Simulation summary

NiN2S2 in C2/m
functional: r²SCAN+rVV10
lattice constant a: 5.747 Å
lattice constant b: 3.312 Å
c-axis lattice parameter: 9.362 Å

La2NTe in Cccm, Br substituting for Te, 1 in 8
functional: r2SCAN meta-GGA
lattice constant a: 5.850 Å
lattice constant b: 13.44 Å
c-axis lattice parameter: 5.933 Å
average distance from the impurity site to the 16 nearest atoms: 3.805 Å
relative change in mean atomic volume: -0.383 %

fluorite-type PtSn2, platinum-site aluminum (AlPt), 1 in 8
functional: DFT-LDA
remark: doubtful
density of states within about 0.4 eV of the Fermi energy: 0.443 states/eV per atom

Ba2CuO3 in Immm
functional: vdW-DF2
remark: doubtful: a missing or small moment may come from starting with too little spin, or none
density of states within about 0.4 eV of the Fermi energy: 0.127 states/eV per atom

Mo4Se5Te3 in P1, P substituting for Te (site 1 of 3), 1 in 6
functional: r²SCAN+D3(BJ)
substitution energy: 0.54 eV

Sr4S3(10-11) surface in R-3m, no. 166, 10.9 Å film
functional: HSE06 hybrid DFT
remark: doubtful: it includes the strain energy of another functional's geometry
surface formation energy: 0.82 J m-2

chalcopyrite CuInSe2 in I-42d, W substituting for In, 1 in 10
functional: DFT (PBEsol)
total magnetic moment per cell: 1.074 μB
largest atomic spin magnetic moment: 0.581 μB

Y3ScAl2N6 in C2/m, no. 12
functional: HSE06 hybrid DFT
bulk modulus: 169 GPa

B2 CoGa in Pm-3m, Be substituting for Co, 1 in 16
functional: r2SCAN meta-GGA
remark: doubtful: it includes the strain energy of another functional's geometry
substitution energy: 0.49 eV

Pb4CdSTe4 in R-3m, no. 166
functional: PET-OMAD-S (machine-learned potential)
volume: 30.4 Å³ per atom

Ni3AuSn2Sb in P1, no. 1
functional: GAM
density of states within about 0.4 eV of the Fermi energy: 0.479 states/eV per atom

Sr3Co2O4Cl2(101) surface in I4/mmm, no. 139, 3.8 Å film
functional: PBEsol+DMFT
computed band-gap energy: 3.02 eV

YSc2Rh3 in P4/mmm, no. 123, neutral rhodium vacancy defect (VRh) (13-fold site), 24-atom cell
functional: r2SCAN meta-GGA
density of states within about 0.4 eV of the Fermi energy: 0.483 states/eV per atom

Sr3PtGa3Ge2 in P-62m, no. 189
functional: DFT (PBEsol)
polycrystalline shear modulus in the Voigt-Reuss-Hill approximation: 33.68 GPa
E_VRH: 84.86 GPa
elastic stiffness c11: 82.86 GPa
elastic stiffness c12: 40.49 GPa
elastic stiffness c13: 41.74 GPa
elastic stiffness c33: 125.2 GPa

GaAlO2 in R-3m
functional: r²SCAN+D4
computed HOMO-LUMO gap: 0.000 eV

Au4In(100) surface in I4/m, no. 87, 13.2 Å film
functional: r2SCAN meta-GGA
remark: doubtful: the cells may differ in a second way, such as a distortion that only some of them made, so their differences needn't come from the stated change
workfunction: 4.55 eV

Lu4Hf3O12(010) surface in P-1, no. 2, 12.1 Å film
functional: HSE06 hybrid DFT
mean nearest-neighbor separation: 2.068 Å
height difference between the highest and lowest nuclei in the film: 11.27 Å
smallest interatomic separation: 1.912 Å

Hf4RhPd3 in Pm, no. 6, palladium-site gold (AuPd) (site 2 of 3), 1 in 12
functional: r2SCAN meta-GGA
substitution energy: 0.31 eV

CrRh3(0001) surface in P6_3/mmc, no. 194, 6.3 Å film
functional: r2SCAN meta-GGA
remark: doubtful
workfunction: 4.92 eV

aluminum nitride (AlN) in F-43m, no. 216, aluminum-site gold (AuAl), 1 in 16
functional: r2SCAN meta-GGA
lattice constant a: 4.407 Å
average distance from the impurity site to the 4 nearest atoms: 2.167 Å
relative change in mean atomic volume: 2.585 %

Rb3Tl2AgO2S in P-4m2, no. 115
functional: HSE06 hybrid DFT
remark: doubtful: it includes the strain energy of another functional's geometry
ΔE_f: -0.65 eV per atom

Zr3S3Se2Te in Cm, no. 8, 2D sheet, 2 layers
functional: rev-vdW-DF2
remark: doubtful
workfunction: 5.32 eV

tin sesquiselenide (Sn2Se3) in R-3c, no. 167, (10-11) facet, 8.7 Å film
functional: HSE06 hybrid DFT
density of states within about 0.2 eV of the Fermi energy: 0.366 states/eV per atom

Ta5Rh in Cmmm, no. 65, neutral tantalum vacancy defect (VTa) (next to 4 Rh and 4 Ta), 36-atom cell, Ta-rich
functional: SevenNet-l3i5 (machine-learned potential)
E_f: 2.08 eV

TbNiSb2(100) surface in P4/nmm, no. 129, 8.6 Å film
functional: DFT (PBEsol)
computed band-gap energy: 0.00 eV

VCu2 in P6/mmm, no. 191
functional: rev-vdW-DF2
density of states within about 0.2 eV of the Fermi energy: 0.397 states/eV per atom
⟨v_F⟩: 3.743 10⁵ m/s

Zr3Fe2Au, (101)-oriented slab, about 9 Å thick (on the ordered crystal's own axes), with Co for the outermost Fe
functional: DFT (PBEsol)
mean nearest-neighbor separation: 2.626 Å
vertical height h between the lowest and highest atoms: 7.364 Å
distance from a substituent to the closest unsubstituted atom of the slab: 2.458 Å

iron tetraphosphide (FeP4), (110)-oriented slab, about 9 Å thick, with As for the outermost P
functional: HSE06 hybrid DFT
computed direct gap E_g,dir: 1.687 eV

Cs2ZrCl4Br2(100) surface in C2/m, no. 12, 12.8 Å film
functional: r2SCAN meta-GGA
E_vac − E_CBM: 2.74 eV

FeGa5 in I4/mcm, no. 140, iron-site platinum (PtFe), 1 in 8
functional: BEEF-vdW
density of states within about 0.4 eV of the Fermi energy: 0.539 states/eV per atom
spin polarization near the Fermi level: -33.47 %
total magnetic moment per cell: 7.259 μB
largest atomic spin magnetic moment: 1.193 μB

InSeS in P21/c, Hg substituting for In, 1 in 8
functional: DFT (PBEsol)
computed largest energy gap near the Fermi level: 0.781 eV
computed HOMO-LUMO gap: 0.000 eV

SrAg2Te2 in I4/mmm, no. 139, tellurium-site selenium (SeTe), 1 in 18
functional: r2SCAN meta-GGA
lattice constant a: 4.267 Å
c-axis lattice parameter: 15.18 Å
average distance from the impurity site to the 4 nearest atoms: 2.845 Å
relative change in mean atomic volume: -0.818 %